compound, system, functional, remark, result
"Hf₀.₅Zr₀.₅O₂:Ca (Pca2₁, 3.12% cation-site substitution, 1.56% of O sites vacant for charge balance)", "one Zr₁₆Hf₁₅CaO₆₃ quasi-random supercell as a single-domain (001) film, equibiaxial strain of -2%, Voigt axes set with 1 on the long axis and 3 on the polarization vector counted from the fluorite structure", DFT-PBEsol, not checked against measurements, piezoelectric stress constant e31 -0.47 C/m²; piezoelectric stress constant e32 -1.64 C/m²; piezoelectric stress constant e15 0.01 C/m²; piezoelectric stress constant e24 0.82 C/m²
"HfO₂:Gd (Pca2₁, 12.5% cation-site substitution, 3.12% of O sites vacant for charge balance)", "one Hf₂₈Gd₄O₆₂ quasi-random supercell as a single-domain (111) film, equibiaxial strain of +2%, Voigt axes set with 1 on the long axis and 3 on the polarization vector counted from the fluorite structure", DFT-r2SCAN, not checked against measurements; the polar phase is strongly distorted, piezoelectric stress constant e31 0.69 C/m²; piezoelectric stress constant e32 -0.56 C/m²; piezoelectric stress constant e15 0.49 C/m²; piezoelectric stress constant e24 0.88 C/m²
"wz-GaN:Li,P with 8.33% Li and 8.33% P as percentages of all cation sites", "no applied stress, one SQS realization with cell contents Ga₄₀Li₄P₄N₄₈, uniformly poled (one domain)", r2SCAN+rVV10, not checked against measurements, "piezoelectric stress constant e31 -0.43 C/m²; piezoelectric stress constant e15 -0.26 C/m²; effective piezoelectric stress coefficient e31,f of a clamped film -0.56 C/m²"
Sb-doped wurtzite AlN with Sb on 33.3% of cation sites, "no applied stress, one SQS realization with cell contents Al₃₂Sb₁₆N₄₈, uniformly poled (one domain)", r2SCAN+rVV10, "not checked against measurements; the gap is narrow, which makes responses unsure", "piezoelectric stress constant e31 0.15 C/m²; piezoelectric stress constant e15 -0.04 C/m²; effective piezoelectric stress coefficient e31,f of a clamped film -0.12 C/m²"
"ZrO₂:Sr (Pca2₁, 3.12% cation-site substitution, 1.56% of O sites vacant for charge balance)", "one Zr₃₁SrO₆₃ quasi-random supercell as a single-domain (001) film, equibiaxial strain of -2%, Voigt axes set with 1 on the long axis and 3 on the polarization vector counted from the fluorite structure", DFT-PBEsol, not checked against measurements, piezoelectric stress constant e31 -0.65 C/m²; piezoelectric stress constant e32 -1.98 C/m²; piezoelectric stress constant e15 -0.05 C/m²; piezoelectric stress constant e24 0.80 C/m²
"ZrO₂:Sc (Pca2₁, 6.25% cation-site substitution, 1.56% of O sites vacant for charge balance)", "one Zr₃₀Sc₂O₆₃ quasi-random supercell as a single-domain (001) film, equibiaxial strain of -3%, Voigt axes set with 1 on the long axis and 3 on the polarization vector counted from the fluorite structure", DFT (LDA), not checked against measurements, piezoelectric stress constant e31 0.27 C/m²; piezoelectric stress constant e32 -2.10 C/m²; piezoelectric stress constant e15 0.15 C/m²; piezoelectric stress constant e24 1.08 C/m²
wurtzite AlN with Sc on 45.8% of the cation sites, "stress-free, one quasi-random Al26Sc22N48 cell, single domain", r2SCAN+rVV10, -, "piezoelectric stress constant e31 -0.85 C/m²; piezoelectric stress constant e15 -0.17 C/m²; effective piezoelectric stress coefficient e31,f of a clamped film -4.21 C/m²"
polar orthorhombic (Pca21) ZrO2 with Ca on 3.12% of the cation sites and compensating vacancies on 1.56% of the O sites, "(001) film at -2% biaxial strain, one quasi-random Zr31CaO63 cell, single domain, axis 1 the long one and 3 along the polarization as counted from fluorite", r2SCAN+rVV10, not checked against measurements, piezoelectric stress constant e31 -0.51 C/m²; piezoelectric stress constant e32 -2.03 C/m²; piezoelectric stress constant e15 -0.01 C/m²; piezoelectric stress constant e24 0.80 C/m²
"Hf₀.₅Zr₀.₅O₂:La (Pca2₁, 6.25% cation-site substitution, 1.56% of O sites vacant for charge balance)", "one Hf₁₅Zr₁₅La₂O₆₃ quasi-random supercell as a single-domain (001) film, equibiaxial strain of -3%, Voigt axes set with 1 on the long axis and 3 on the polarization vector counted from the fluorite structure", DFT-r2SCAN, not checked against measurements, piezoelectric stress constant e31 -0.63 C/m²; piezoelectric stress constant e32 -1.61 C/m²; piezoelectric stress constant e15 -0.01 C/m²; piezoelectric stress constant e24 0.77 C/m²
"ZrO₂:Gd (Pca2₁, 6.25% cation-site substitution, 1.56% of O sites vacant for charge balance)", "one Zr₃₀Gd₂O₆₃ quasi-random supercell as a single-domain (111) film, equibiaxial strain of -1%, Voigt axes set with 1 on the long axis and 3 on the polarization vector counted from the fluorite structure", DFT-r2SCAN, not checked against measurements, piezoelectric stress constant e31 -0.57 C/m²; piezoelectric stress constant e32 -1.61 C/m²; piezoelectric stress constant e15 -0.03 C/m²; piezoelectric stress constant e24 0.93 C/m²
wurtzite AlN with Ca on 16.7% of the cation sites and Si on 16.7% of the cation sites, "(0001) film at -2% biaxial strain, one quasi-random Al32Ca8Si8N48 cell, single domain", r2SCAN+rVV10, not checked against measurements, "piezoelectric stress constant e31 -0.75 C/m²; piezoelectric stress constant e15 -0.51 C/m²; effective piezoelectric stress coefficient e31,f of a clamped film -0.96 C/m²"
"Hf₀.₅Zr₀.₅O₂:Sb (Pca2₁, 12.5% cation-site substitution, 3.12% of O sites vacant for charge balance)", "no applied stress, random alloy modelled by one Hf₁₄Zr₁₄Sb₄O₆₂ SQS, single-domain, axis convention: 1 the longest axis, 3 parallel to P on the fluorite-referenced branch", DFT-HSE06, not checked against measurements, piezoelectric stress constant e31 -2.59 C/m²; piezoelectric stress constant e32 -2.29 C/m²; piezoelectric stress constant e15 -0.91 C/m²; piezoelectric stress constant e24 0.64 C/m²